Calculated properties

Q: What does r2SCAN give for TaAgK2S4 (Fddd)?
A: The electronic permittivity by r2SCAN is 4.02.

Q: What does r2SCAN give for BiK3F6 (Fm-3m) (remark: without LO-TO splitting)?
A: The highest zone-center phonon frequency is 490 cm-1.

Q: What does PBEsol give for Th2CN (R-3m)?
A: The phonon-limited resistivity at 300 K is 28.2 μΩ cm.

Q: What does r2SCAN give for cubic ZnLiSb?
A: The calculated least direct gap is 1.23 eV.

Task: estimate the HSE06+D3 result for RuNbSb (F-43m).
Answer: volume 18.5 Å³/atom